Simulation summary

Formula & Theory & Remark & Result \\
\hline
the reaction CHCC* → CCC* + H* on Mo(111) & rev-vdW-DF2 & - & r(C···H) of the scissile bond in the transition structure 1.56 angstrom; imaginary frequency of the transition state (magnitude, rigid slab) 815 cm^-1; net charge on the adsorbate at the saddle point (Bader partitioning) -2.18 e; zero-point vibrational energy correction to the forward reaction barrier -0.11 eV \\
the reaction CH3CNCH2* → CH2CNCH2* + H* on Al-terminated θ-CuAl2(001) & rev-vdW-DF2 & - & r(C···H) of the scissile bond in the transition structure 1.58 angstrom; imaginary frequency of the transition state (magnitude, rigid slab) 1097 cm^-1; net charge on the adsorbate at the saddle point (Bader partitioning) -2.75 e; zero-point vibrational energy correction to the forward reaction barrier -0.21 eV \\
reaction of adsorbed CH with adsorbed O to form adsorbed OH and adsorbed C on Ni(111) & rev-vdW-DF2 & - & r(C···H) of the scissile bond in the transition structure 1.40 angstrom; hydrogen-oxygen distance in the activated complex (bond being formed) 1.28 angstrom; imaginary frequency of the transition state (magnitude, rigid slab) 1691 cm^-1; net charge on the adsorbate at the saddle point (Bader partitioning) -1.12 e; zero-point vibrational energy correction to the forward reaction barrier -0.14 eV \\
surface reaction CHCHCH_ads → CHCHC_ads + H_ads on HfN(100), Hf/N termination & rev-vdW-DF2 & the program warned about an electronic state; a much lower path may exist & r(C···H) of the scissile bond in the transition structure 1.64 angstrom; imaginary frequency of the transition state (magnitude, rigid slab) 896 cm^-1; net charge on the adsorbate at the saddle point (Bader partitioning) -1.27 e; zero-point vibrational energy correction to the forward reaction barrier -0.13 eV \\